DFT results

Within HSE06 ΔSCF on r2SCAN+rVV10 geometries, a C atom (in C4H10Ga; bonded to 3 H and C; one of 2 alike) of reacted GaEt3 (split into C4H10FGa (with F from the slab, with no bond to the surface) and C2H5 (on Si)) on Si(100)-(2×1), with one F on each dimer atom (coverage 0.85 per nm²) (remark: not checked against measurements; other products may be lower) is found to have a core-level C 1s binding-energy shift (relative to C bonded to 3 H and C in gaseous GaEt3) of 0.24 eV.